Y3RhAu2Zn3 [P-62m, No. 189] by r2SCAN -> plasma frequency 3.89 eV, rms Fermi velocity 3.82 ×10⁵ m/s, resistivity times mean free path 13.6 ×10⁻¹⁶ Ω m², lowest plasma frequency 3.25 eV, highest plasma frequency 4.92 eV, resistivity times mean free path along best axis 9.04 ×10⁻¹⁶ Ω m²
Mg4IrBi [C2/c, No. 15] by r2SCAN -> volume 25 Å³ per atom
Ca2MnN3 [C2/c, No. 15] by r2SCAN -> volume 13 Å³ per atom
Sc6GeS5 [C2/m] by r2SCAN -> colour CIELAB (L*) 60, colour CIELAB (a*) -9, colour CIELAB (b*) -7, colour CIELAB (C*) 11
NaMgCrCl6 [P-31c] by r2SCAN+U -> theoretical band gap 2.9 eV
HfVO4 [P2/c, No. 13] by r2SCAN+U -> electrons per atom (filled shells, Hf 5d) 1.6, band centre from the valence band top (filled shells, Hf 5d) -4.99 eV, electrons per atom (filled shells, V 3d) 2.9, band centre from the valence band top (filled shells, V 3d) -3.71 eV, electrons per atom (filled shells, O 2p) 4.9, band centre from the valence band top (filled shells, O 2p) -4.05 eV
Zn2Ga4Sn [C2/m, No. 12] by r2SCAN -> mean Bader charge (Zn) 0.06 e, mean Bader charge (Ga) -0.09 e, mean Bader charge (Sn) 0.24 e
CsNa2Y2(BO3)(PO4)2 [Cmcm, No. 63] by r2SCAN -> volume 15 Å³ per atom
BaGa4Al3 [P4/mmm, No. 123] by r2SCAN -> wavelength (dip in reflectance) 650 nm, reflectance (dip in reflectance) 64 %
SrB2S4 [P21/c, No. 14] by r2SCAN -> field gradient Vzz (Sr) -3.18 ×10²¹ V/m², field gradient's asymmetry (Sr) 0.35, quadrupole coupling size (Sr) 23.5 MHz, highest NQR line (Sr) 3.87 MHz
ErNiBC [P4/nmm, No. 129] by r2SCAN -> electrons per atom (filled shells, Er 5d) 1.9, electrons per atom (filled shells, Ni 3d) 8.8, band centre from the Fermi level (filled shells, Ni 3d) -2.41 eV, electrons per atom (filled shells, B 2p) 2.6, electrons per atom (filled shells, C 2p) 3.3, band centre from the Fermi level (filled shells, C 2p) -2.95 eV
Gd3IO8 [Cmcm, No. 63] by r2SCAN -> electrons per atom (filled shells, O 2p) 4.9, band centre from the valence band top (filled shells, O 2p) -2.14 eV
BiCuSe3 [C2/m, No. 12] by r2SCAN+rVV10 -> resistivity times mean free path along worst axis 183 ×10⁻¹⁶ Ω m²
Sc2Ga [P63/mmc, No. 194] by r2SCAN -> bulk modulus 78 GPa
LiPtBe4 [F-43m] by r2SCAN -> electrons per atom (filled shells, Pt 5d) 8.8, band centre from the Fermi level (filled shells, Pt 5d) -3.66 eV
half-Heusler MgCuSn by r2SCAN -> mean Bader basin volume (Mg) 6.5 Å³, mean Bader basin volume (Cu) 21.5 Å³, mean Bader basin volume (Sn) 30.9 Å³
BaCa2LaCo [P4/mmm, No. 123] by r2SCAN -> electrons per atom (filled shells, Co 3d) 8.0, band centre from the Fermi level (filled shells, Co 3d) -1.53 eV
Pd3Zn4 [Immm, No. 71] by r2SCAN -> elastic constant (C11) 212 GPa, elastic constant (C12) 146 GPa, elastic constant (C13) 101 GPa, elastic constant (C22) 163 GPa, elastic constant (C23) 136 GPa, elastic constant (C33) 212 GPa
CsHfHTe2 [P21/m] by r2SCAN+rVV10 -> energy above hull 41 meV/atom, cohesive energy 3.91 eV/atom, density 5.99 g/cm³, formation energy with spin-orbit coupling -0.940 eV/atom
CaNiGe [I41md, No. 109] by r2SCAN -> reflectance (450 nm) 50 %, reflectance (550 nm) 55 %, reflectance (633 nm) 55 %, reflectance (650 nm) 54 %
Pd8Pt2Sn [C2/m, No. 12] by r2SCAN -> elastic constant (C11) 281 GPa, elastic constant (C12) 171 GPa, elastic constant (C13) 128 GPa, elastic constant (C22) 232 GPa, elastic constant (C23) 182 GPa, elastic constant (C33) 277 GPa
Ca2CuO2F2 [I4/mmm, No. 139] by r2SCAN+U -> field gradient Vzz (Ca) -0.52 ×10²¹ V/m², field gradient's asymmetry (Ca) 0.00, quadrupole coupling size (Ca) 0.517 MHz, highest NQR line (Ca) 0.111 MHz, field gradient Vzz (Cu) -2.91 ×10²¹ V/m², field gradient's asymmetry (Cu) 0.00
C21H14O2Se [P1, No. 1] by r2SCAN+rVV10 -> electrons per atom (filled shells, C 2p) 2.8, band centre from the valence band top (filled shells, C 2p) -5.10 eV, electrons per atom (filled shells, H 1s) 0.7, band centre from the valence band top (filled shells, H 1s) -6.08 eV, electrons per atom (filled shells, O 2p) 4.2, band centre from the valence band top (filled shells, O 2p) -4.72 eV
La2HTe2F [P-6m2, No. 187] by r2SCAN -> theoretical least direct gap with spin-orbit coupling 1.80 eV